{"formula": "BaGa2O4 (barium gallate)", "sg": "No. 9", "case": "Sn_Ga center (site 1 of 2), 1 out of 8", "xc": "SevenNet-0 (machine-learned potential)", "substitution energy E_sub [eV]": 1.41}